Computed values

We ran r²SCAN+rVV10 on potassium triniobate (KNb3O8) in Cmcm and found that its formation energy from the elements is -2.88 eV atom⁻¹. When MnPd in Pm-3m is calculated with vdW-DF2, the Mn spin magnetic moment ms is 3.85 μ_B. Experimentally, MnPd (CuAuI type, P4/mmm) has an ordered moment of 4.4 μB (for Mn, 298 K, neutron diffraction).